DFT-r2SCAN predicts that TlPrSe2O6 (space group C2/c) has a me* at 9° from the (100) plane normal of 1.0 m_0, an electron effective mass along b of 1.1 m_0 and an electron effective mass at 9° from the c axis of 2.3 m_0.

r2SCAN+rVV10 gives ThAg3I8 (space group R-3m) a net magnetization of 0.1 Bohr magnetons per atom.

r2SCAN+rVV10 predicts that Sn3PaLi2Se6 (space group C2/m) has an average Bader volume per Li atom of 4.3 Å³, an average Bader volume per Pa atom of 21.5 Å³, an average Bader volume per Sn atom of 23.3 Å³ and an average Bader volume per Se atom of 34.4 Å³.

DFT-r2SCAN gives Y2ScAuO (space group P4/mmm) a reflectivity (450 nm) of 45 %, a reflectivity (550 nm) of 56 %, a reflectivity (633 nm) of 48 % and a reflectivity (650 nm) of 48 %.

DFT-r2SCAN gives Ir6CoMn (space group P4/mmm) a volume magnetization μ0M of 0.063 T and an electron spin polarisation at εF of -33 %.

DFT-r2SCAN predicts that NpAgTlS3 (space group Cmcm) has a net magnetization of 0.0 Bohr magnetons per atom.

DFT-r2SCAN gives CuSc8C4 (space group I4/m) (remark: metallic, and in good metals electrons carry most of the heat) a Pugh ratio (K/G) of 2.09, a longitudinal elastic wave velocity (vl) of 6.43 km s⁻¹, a transverse wave speed cT of 3.47 km s⁻¹, a Debye-averaged speed of sound of 3.88 km s⁻¹, a θD of 450 K and a glass limit of κ_lat of 1.1 W/(m K).

r2SCAN+rVV10 predicts that C7H16N2O4S (space group P-1) has a nitrogen 2p occupation number per atom of 3.1, an occupied N 2p band center relative to the valence band maximum of -5.82 eV, a sulfur 3p occupation number per atom of 1.4 and an occupied S 3p band center relative to the valence band maximum of -6.97 eV.